Calculated properties

DFT (PBEsol) gives the (001) surface of monoclinic Pt2NiTe3 (platinum nickel telluride) (C2/m) (film thickness 7.6 Å) a surface energy per unit area of 0.65 J/m^2.
DFT-LDA gives the rhombohedral ordered Ga0.5Al0.5Sb (11-20) surface (R3m) (film thickness 6.5 Å) a surface energy per unit area of 0.70 J/m^2.
DFT (PBE) gives the (10-10) surface of rhombohedral AgLiCl2 (silver lithium chloride) (R-3m) (film thickness 7.5 Å) (remark: doubtful: it includes the strain energy of another functional's geometry) a surface energy per unit area of 0.29 J/m^2.
DFT (PBEsol) predicts that the hexagonal In2CO (11-20) surface (P-6m2) (film thickness 3.9 Å) has a surface energy per unit area of 0.78 J/m^2.
DFT (PBE) predicts that the (010) surface of MgZn3O4 (Amm2) (11.9 Å film) has a surface energy per unit area of 2.55 J/m^2.
DFT (PBEsol) gives the (001) surface of monoclinic HfWO4 (hafnium tungsten oxide) (P21) (film thickness 10.3 Å) a surface energy per unit area of 2.29 J/m^2.
DFT (PBE) predicts that the (010) surface of orthorhombic HfVO4 (hafnium vanadium oxide) (Cmmm) (film thickness 10.0 Å) has a surface energy per unit area of 0.62 J/m^2.
PET-MAD-S 1.6 (machine-learned potential) predicts that the rhombohedral ordered KCl0.5Br0.5 (11-20) surface (R-3m) (film thickness 8.8 Å) has a surface energy per unit area of 0.28 J/m^2.
DFT (PBE) gives the (100) surface of Sc2GaAl3N6 (C2/m) (4.5 Å film) a surface energy per unit area of 2.65 J/m^2.
PET-OMAD-S (machine-learned potential) predicts that the (010) surface of orthorhombic CaZn3O4 (calcium zinc oxide) (Amm2) (film thickness 7.8 Å) (remark: doubtful: the cell's symmetry or starting geometry may have kept it from a lower structure) has a surface energy per unit area of 2.36 J/m^2.
DFT (PBEsol) predicts that the orthorhombic CsCNO (010) surface (Pnma) (film thickness 9.6 Å) has a surface energy per unit area of 0.06 J/m^2.
PET-OMAD-S (machine-learned potential) predicts that the hexagonal intermetallic AuAg3 (0001) surface (P63/mmc) (film thickness 7.2 Å) has a surface energy per unit area of 0.98 J/m^2.
PET-OMat-S (machine-learned potential) gives the (11-20) surface of rhombohedral barium fluorogermanate (BaGeF6) (R-3m) (film thickness 7.5 Å) a surface energy per unit area of 0.21 J/m^2.
DFT (PBEsol) predicts that the hexagonal tantalum disilicide (0001) surface (film thickness 11.0 Å) (remark: doubtful: it includes the strain energy of another functional's geometry) has a surface energy per unit area of 2.64 J/m^2.
DFT (PBEsol) predicts that the tetragonal ordered HgS0.8Se0.2 (100) surface (I-4m2) (film thickness 4.2 Å) has a surface energy per unit area of 0.18 J/m^2.
MACE-MPA-0 (machine-learned potential) predicts that the orthorhombic ordered NiGe0.5Si0.5 (100) surface (Pmn21) (film thickness 8.5 Å) has a surface energy per unit area of 1.58 J/m^2.
DFT (PBE) gives the (11-20) surface of rhombohedral MgAl2N2 (magnesium aluminum nitride) (R-3m) (film thickness 7.6 Å) a surface energy per unit area of 1.80 J/m^2.
DFT (PBE) gives the (110) surface of rock-salt LaAs (Fm-3m) (10.9 Å film) a surface energy per unit area of 1.11 J/m^2.
Measurements on Ag (Fm-3m) find a mean surface energy of 1.14 J/m² (crystal-vapour). SCC-DFTB (tight binding) predicts that the hcp elemental silver (10-10) surface (film thickness 14.9 Å) has a surface energy per unit area of 1.10 J/m^2.
rSCAN predicts that the wurtzite boron monophosphide (10-10) surface (film thickness 13.8 Å) (remark: doubtful: it includes the strain energy of another functional's geometry) has a surface energy per unit area of 1.61 J/m^2.
PET-OMAD-S (machine-learned potential) gives the orthorhombic intermetallic TiW2 (100) surface (Fmmm) (film thickness 7.8 Å) a surface energy per unit area of 3.32 J/m^2.
DFT (r2SCAN) predicts that the monoclinic ordered Sc0.5In0.5N (010) surface (C2/m) (film thickness 4.8 Å) has a surface energy per unit area of 2.53 J/m^2.
DFT (PBE) predicts that the rhombohedral Al2Ga2Sb3As (11-20) surface (R3m) (film thickness 8.7 Å) has a surface energy per unit area of 0.46 J/m^2.
SevenNet-l3i5 (machine-learned potential) gives the (11-20) surface of rhombohedral NiCoSi4 (nickel cobalt silicide) (R-3m) (film thickness 5.7 Å) a surface energy per unit area of 1.49 J/m^2.
DFT-LDA predicts that the α-quartz germanium oxide (0001) surface (film thickness 5.7 Å) (remark: doubtful: it includes the strain energy of another functional's geometry) has a surface energy per unit area of 1.94 J/m^2.
DFT (PBE) gives the hexagonal intermetallic Mg3Au (0001) surface (P63/mmc) (film thickness 17.2 Å) a surface energy per unit area of 0.87 J/m^2.
DFT (PBEsol) predicts that the tetragonal Li2KPS4 (100) surface (I-42m) (film thickness 6.5 Å) (remark: doubtful: it includes the strain energy of another functional's geometry) has a surface energy per unit area of 0.31 J/m^2.
DFT (r2SCAN) gives the (001) surface of W2Mo (Fmmm) (20.0 Å film) (remark: doubtful: it includes the strain energy of another functional's geometry) a surface energy per unit area of 3.39 J/m^2.
EAM (force field) gives the monoclinic intermetallic NiAg2Cu3 (100) surface (C2/m) (film thickness 15.9 Å) a surface energy per unit area of 1.24 J/m^2.
PET-OMat-S (machine-learned potential) gives the (10-11) surface of AuAg (R-3m) (5.0 Å film) a surface energy per unit area of 0.78 J/m^2.
DFT-LDA predicts that the (010) surface of IrPtGeSi (P21/m) (3.6 Å film) (remark: doubtful: it includes the strain energy of another functional's geometry) has a surface energy per unit area of 1.47 J/m^2.
DFT (PBEsol) predicts that the monoclinic Al6P3Sb2As (100) surface (C2) (film thickness 6.1 Å) (remark: doubtful: it includes the strain energy of another functional's geometry) has a surface energy per unit area of 0.80 J/m^2.